Simulation summary

With binary-encounter-Bethe (BEB) theory on G0W0 levels//ωB97X-D3(BJ), we obtain for gaseous HNO (name: nitroxyl) (remark: not checked against measurements) a total electron-impact ionization cross section at 100 eV of 3.60 Å², a total electron-impact ionization cross section at 200 eV of 3.11 Å², a total electron-impact ionization cross section at 500 eV of 1.95 Å² and a total electron-impact ionization cross section at 1000 eV of 1.21 Å².

With PBEsol ΔSCF on HSE06 geometries, we obtain for an O atom (bonded to 3 Si at 1.75 to 1.76 Å; 4.2 Å from the defect's centre; 3.1 Å into the amorphous SiO2 from the interface at the Si face (0001) of 4H-SiC) at an O vacancy (charge +2; 5.4 Å into the amorphous SiO2 from the interface at the C face (000-1) of 4H-SiC) in a stack of nitrided SiO2 on the (0001) and (000-1) faces of 4H-SiC (remark: atoms' shifts narrowly missed their lab check; one small model of the interface; not converged with the cell's size) a core-level O 1s binding-energy shift (relative to the same atom without the defect) of 2.54 eV, an initial-state part of the O 1s shift (relative to the same atom without the defect) of 2.61 eV and a final-state (screening) part of the O 1s shift (relative to the same atom without the defect) of -0.07 eV.

With optB88-vdW//rev-vdW-DF2, we obtain for CH3CH2OH* decomposition to CH3CH2O* and H* on the (110) face of molybdenum carrying 2.3 acetylacetonate groups per square nanometer (1.75 nm² cell, acac: acetylacetonate) (remark: the same calculation in rev-vdW-DF2 missed its lab check on clean surfaces' barriers; the layer has a lower arrangement that the search missed; the barrier may be too high, as the path starts above the reactants' lowest state) an activation barrier from the adsorbed reactant of 0.65 eV and a reverse activation barrier from the separately adsorbed products of 2.03 eV.

Calculations on a vacant O site next to a Ge-for-Zr substitution in monoclinic ZrO2 (P21/c) (charge +1, spin 1/2, on the O site with 3 Zr at a mean 2.09 Å, about C1 symmetry, nucleus: Zr with 7 O at 2.06 to 2.28 Å, 3.72 Å from the atom with the most spin) with DD-PBE0 on HSE06 geometries (remark: this charge is never the stable one; the isotropic part is numerically unsure by about 3 MHz; the isotropic part lacks core polarization) yield an isotropic ⁹¹Zr hyperfine coupling a of -4.38 MHz.